Calculated properties

## TaNi2Ga [Fm-3m], (110) surface, 10.4 Å film
DFT-LDA results
N(E) within ~0.2 eV of EF: 0.698 states/eV per atom

## MnAl₄, thin film exposing the (110) face, slab thickness ca. 9 Å, Miller indices {210} in the underlying cubic lattice, Ga substitution at the outermost Al positions
r2SCAN meta-GGA results
N(E) within ~0.2 eV of EF: 0.592 states/eV per atom
spin polarisation of the electronic states near the Fermi level: -8.13 %
largest local magnetic moment (spin contribution): 3.035 Bohr magnetons

## Pt3Ag [R-3m], (11-20) surface, 4.1 Å film
HISS results
N(E) within ~0.2 eV of EF: 0.731 states/eV per atom

## (001)-oriented Ti₃Nb₂ surface [I4/mmm], t_film = 21.8 Å
r2SCAN+D3(BJ) results
N(E) within ~0.2 eV of EF: 1.613 states/eV per atom

## (101)-oriented NbRu₅Al₄ surface [P4/mmm], t_film = 8.9 Å
DFT (PBEsol) results
N(E) within ~0.2 eV of EF: 0.657 states/eV per atom

## (112̄0)-oriented CrTi₂ZrN₄ surface [R3m], t_film = 4.6 Å
DFT (PBEsol) results
N(E) within ~0.2 eV of EF: 0.502 states/eV per atom
spin polarisation of the electronic states near the Fermi level: 4.17 %
largest local magnetic moment (spin contribution): 1.256 Bohr magnetons

## (100)-oriented MnNi₂Zn surface [I4/mmm], t_film = 3.7 Å
r2SCAN meta-GGA results
N(E) within ~0.2 eV of EF: 0.472 states/eV per atom
spin polarisation of the electronic states near the Fermi level: -23.01 %
largest local magnetic moment (spin contribution): 4.051 Bohr magnetons

## MgCu₅, thin film exposing the (110) face, slab thickness ca. 10 Å, Miller indices {311} in the underlying cubic lattice, Pd substitution at the outermost Cu positions
SOGGA results
remark: doubtful
N(E) within ~0.2 eV of EF: 0.360 states/eV per atom

## (101)-oriented Sr₂YCu₃O₆ surface [P4/mmm], t_film = 3.6 Å
BEEF-vdW results
N(E) within ~0.2 eV of EF: 1.273 states/eV per atom

## YZr₂N₃ [I4/mmm]
DFT-LDA results
N(E) within ~0.2 eV of EF: 0.270 states/eV per atom

## (101̄1)-oriented PrAl₂Si₂ surface [P3̄m1], t_film = 6.4 Å
PBEsol+SOC results
N(E) within ~0.2 eV of EF: 1.481 states/eV per atom
largest local magnetic moment (spin contribution): 1.999 Bohr magnetons
maximum absolute local orbital moment: 1.509 Bohr magnetons

## TaPd [P4/mmm], (110) surface, 5.9 Å film
LDA (VWN) results
N(E) within ~0.2 eV of EF: 0.772 states/eV per atom